Computed values

## BaSr2CaS4 (P2/m)
r2SCAN+D3(BJ)-ATM results
static relative permittivity: 12.3

## RaPdCl₆ (No. 166)
DFT-PBEsol results
remark: doubtful
conduction-band effective mass: 0.49 m_e

## Y₂O (No. 186)
DFT-r2SCAN results
calculated energy gap: 0.00 eV

## Zr₂BiSb (No. 160)
DFT-r2SCAN results
lattice constant a: 4.087 Å
cell length c: 21.40 Å
ρ: 8.256 g cm⁻³
avg. NN distance rNN: 2.910 Å
shortest bond length from Zr to its first coordination sphere: 2.861 Å
maximum first-shell bond length around zirconium: 3.065 Å

## Rb2TaSI5 (I4mm)
DFT-HSE06 results
ρ: 4.465 g cm⁻³
avg. NN distance rNN: 2.958 Å
lattice constant a: 8.082 Å
cell length c: 11.60 Å
d_avg (I site to first-shell neighbours): 2.840 Å

## PbZn₃S₄ (No. 215)
DFT-PBEsol results
V/N: 22.6 Å³/atom

## CaGeF₆ (No. 148)
DFT-r2SCAN results
static relative permittivity: 4.9

## Ta2NbRu2Cu (P4mm)
PET-OMat-S (machine-learned potential) results
remark: doubtful: it relaxed to a cell whose proportions differ from the given one's by over 8%
Hill-averaged shear modulus GH: 55.33 GPa
aggregate Young's modulus Y (VRH): 152.9 GPa
single-crystal elastic constant C11: 268.5 GPa
single-crystal elastic constant C12: 193.8 GPa
single-crystal elastic constant C13: 196.0 GPa
single-crystal elastic constant C33: 232.2 GPa

## LaAgO₂ (No. 194)
DFT-HSE06 results
calculated energy gap: 4.24 eV

## MgHfGa₂ (No. 123)
DFT (LDA) results
bulk elastic modulus: 103 GPa

## Ag3Pd (I4/mmm), on the lattice of Ag3Cu
PET-OMat-S (machine-learned potential) results
lowest zone-center optical phonon frequency (negative if imaginary): 123.6 cm-1

## Mg₂HgZnS₄ (No. 121)
MACE-MPA-0 (machine-learned potential) results
E_f: -0.94 eV per atom

## Ta₂VCu (No. 131)
DFT-r2SCAN results
electronic density of states near the Fermi level (within about 0.4 eV): 0.960 states/eV per atom
spin polarization around the Fermi energy: 16.48 %
ω_max(Γ) of the simulation cell: 268.9 cm-1
largest local spin magnetic moment μ_spin: 0.960 μ_B

## NaGaVO₄ (No. 82)
r2SCAN+D3(BJ) results
E_f: -2.22 eV per atom

## InHgF₃ (No. 221)
DFT (LDA) results
E_f: -1.54 eV per atom

## AgCuAl₂ (No. 186)
DFT-HSE06 results
V/N: 15.6 Å³/atom